DFT results

One impact of a neutral 25 eV Ar atom on hydroxylated m-HfO₂ (1̄11) bearing 2.3 on-top and 2.3 bridge-bonded OH/nm², after replacement of OH by Cl at 3.1/nm² (normal incidence, impact line 0.33 Å from a Hf atom 1.4 Å below the top and 1.66 Å from an O atom 0.9 Å below the top, slab at 0 K) was studied in r2SCAN molecular dynamics (remark: one trajectory, not a mean), where its maximum recoil energy E_r,max of Hf slab atoms equals 9.77 eV, its maximum recoil energy E_r,max of H slab atoms equals 0.07 eV and its maximum recoil energy E_r,max of Cl slab atoms equals 0.19 eV.